{"formula": "nickel", "sg": "Fm-3m, cubic", "case": "close-packed ledge of type A, with a fourfold microfacet, on (111)-oriented surfaces, obtained from the unreconstructed stepped (223) surface with single-layer steps and 9.9 Å terraces", "xc": "LDA on rescaled PBEsol geometries", "remark": "the same calculation in r2SCAN+rVV10 missed its lab check", "ledge formation energy per edge repeat unit [meV]": 469, "step line energy [meV/Å]": 193.5}